DFT results

formula; system; theory; quadrupole coupling constant C_Q(²⁷Al) [MHz]; integrated spin magnetization in the atom's Voronoi volume [electrons]
wurtzite AlN; silicon-for-nitrogen substitution (SiN), charge 0, spin 1/2, about C1 symmetry, nucleus: Al with 3 N at 1.86 to 1.89 Å and 1 Si at 2.27 Å, 2.27 Å from the atom with the most spin; DD-PBE0 on HSE06 geometries; 6.10; 0.121
α-Al2O3; nitrogen–vacancy complex (NO–VAl), charge -1, spin 1/2, about C1 symmetry, nucleus: Al with 5 O at 1.76 to 2.10 Å and 1 N at 2.01 Å, 2.01 Å from the atom with the most spin; DD-PBE0 on HSE06 geometries; 5.88; -0.005